Computed values

Within r2SCAN, IrMg2Zr in F-43m, cubic is found to have an orbital-resolved DOS at EF for Zr 4d (eV⁻¹ per Zr atom) of 2.48 and an orbital-resolved DOS at EF for Ir 5d (eV⁻¹ per Ir atom) of 0.81.
Co3MgO13P3 in P-1, triclinic was studied in HSE06, where its calculated minimum direct band gap equals 2.34 eV.
Within r2SCAN, B6HfTa4 in Cmmm, orthorhombic is found to have a σ_abs/V for a small spherical nanoparticle in water at λ = 400–700 nm of 14 μm²/μm³ and a σ_abs/V for a small spherical nanoparticle in water at λ = 700–1350 nm of 4.8 μm²/μm³.
CaMg2Ru in Cmcm, orthorhombic was studied in r2SCAN, where its absorptive part of the interband relative permittivity at 0.5 eV equals 58, its absorptive part of the interband relative permittivity at 0.75 eV equals 43, its absorptive part of the interband relative permittivity at 1 eV equals 28, its absorptive part of the interband relative permittivity at 1.25 eV equals 28, its absorptive part of the interband relative permittivity at 1.5 eV equals 22 and its absorptive part of the interband relative permittivity at 2 eV equals 18.
Mn2O12Tb5 in C2/m, monoclinic was studied in HSE06 (remark: 4f moments left out), where its maximum magnitude of the atomic-sphere moment μ(Mn) equals 2.60 μ_B and its maximum magnitude of the atomic-sphere moment μ(O) equals 0.28 μ_B.
Ge2O8Rb3Ta in P-3m1, trigonal was studied in r2SCAN, where its mh* (ab plane) equals 4.7 mₑ and its hole effective mass along [001] equals 3.0 mₑ.
Ag3RhY4 in P4/mmm, tetragonal was studied in r2SCAN, where its resistivity × MFP, worst axis equals 13.8 ×10⁻¹⁶ Ω m².
Within HSE06, K2Rh2USe6 in C2/m is found to have a calculated band gap Eg of 1.6 eV.
CH6BeBr3P in Pc, monoclinic was studied in r2SCAN+rVV10, where its effective mass of electrons normal to the (100) plane equals 0.66 mₑ, its electron effective mass along [010] equals 0.66 mₑ and its electron effective mass along the c axis equals 1.3 mₑ.
Within r2SCAN, NbW7 in P4/mmm, tetragonal is found to have a reflectance (λ = 450 nm) of 52 %, a reflectance (λ = 550 nm) of 55 %, a reflectance (λ = 633 nm) of 58 % and a reflectance (λ = 650 nm) of 58 %.
AsCrMn in P4/nmm, tetragonal was studied in r2SCAN, where its average net Bader charge per Cr atom equals 0.57 e, its average net Bader charge per Mn atom equals 0.81 e and its average net Bader charge per As atom equals -1.38 e.
Within r2SCAN, AlCa2Ge4Pt3 in P-4m2, tetragonal is found to have a plasma frequency ωp of 5.01 eV, a Fermi velocity vF (rms) of 6.80 ×10⁵ m/s, an interconnect figure of merit ρλ of 14.1 ×10⁻¹⁶ Ω m², a lowest Drude plasma frequency of 3.85 eV, a Drude plasma energy (maximum over directions) of 5.51 eV and a product of resistivity and electron mean free path along the most favourable axis of 12.0 ×10⁻¹⁶ Ω m².
Within r2SCAN, BaGaGeIn2 in Imm2, orthorhombic is found to have a bulk elastic modulus of 46 GPa.
HfRh4Sc2Zn in R-3m, rhombohedral was studied in r2SCAN, where its bulk elastic modulus equals 169 GPa.
C6H20CuN4O6 in P-1, triclinic was studied in r2SCAN+rVV10, where its mean Bader atomic volume of nitrogen equals 12.9 Å³, its mean Bader atomic volume of hydrogen equals 4.3 Å³, its mean Bader atomic volume of copper equals 10.4 Å³, its mean Bader atomic volume of carbon equals 7.0 Å³ and its mean Bader atomic volume of oxygen equals 16.8 Å³.
Hf2SeS3 in P-3m1 was studied in r2SCAN+rVV10, where its E_above_hull equals 3 meV per atom, its cohesion energy equals 5.96 eV/atom, its density ρ equals 6.36 g/cm3 and its ΔEf with SOC equals -1.736 eV/atom.
C3V2Zr2 in C2/m, monoclinic was studied in r2SCAN, where its plasma frequency ωp equals 3.08 eV, its Fermi velocity vF (rms) equals 3.14 ×10⁵ m/s, its interconnect figure of merit ρλ equals 17.7 ×10⁻¹⁶ Ω m², its lowest Drude plasma frequency equals 2.99 eV, its Drude plasma energy (maximum over directions) equals 3.24 eV and its product of resistivity and electron mean free path along the most favourable axis equals 17.2 ×10⁻¹⁶ Ω m².
Tm6Ni2Sn in Immm was studied in r2SCAN, where its bare Drude plasma energy equals 1.59 eV, its lowest plasmon frequency equals 13.65 eV, its −ε1/ε2 at 633 nm equals 0.11, its absorptance averaged over the solar spectrum in the opaque limit equals 44 %, its luminous transmittance of a 10 nm thick film equals 27 % and its hyperbolic bandwidth equals 0.00 eV.
FeIrO6Rb in C2, monoclinic was studied in r2SCAN+U, where its E_above_hull equals 100 meV per atom, its density ρ equals 4.99 g/cm3 and its ΔEf with SOC equals -1.112 eV/atom.
Ge6Ni6Zr in P6/mmm, hexagonal was studied in r2SCAN, where its reflectance (λ = 450 nm) equals 44 %, its reflectance (λ = 550 nm) equals 53 %, its reflectance (λ = 633 nm) equals 53 % and its reflectance (λ = 650 nm) equals 53 %.
Within r2SCAN + SOC, Br2Cl2Si in C2/c, monoclinic is found to have an energy separation of the spin-split valence bands of 0.00 meV, an α (VB spin splitting) of 0.00 eV Å, a CB spin splitting of 0.00 meV and a spin-splitting coefficient αCB of 0.00 eV Å.
Within r2SCAN, F8MgSrZn2 in Cmmm, orthorhombic is found to have a Pugh's ratio B/G of 2.85, a longitudinal elastic wave velocity (vl) of 5.62 km s⁻¹, a transverse sound velocity of 2.75 km s⁻¹, an average sound speed v_avg of 3.09 km s⁻¹, a T_Debye of 391 K and a κ_min of 1.1 W m-1 K-1.
Within r2SCAN+rVV10, EuPbTe2 in P4/mmm, tetragonal is found to have a Eu–Te nearest-neighbor distance of 3.26 Å and a Pb–Te nearest-neighbor distance of 3.26 Å.
Within r2SCAN, Ca2PdZn5 in Cmcm is found to have a hyperbolic bandwidth of 0.00 eV and an avg. Im ε_inter for λ from 800 to 2500 nm of 53.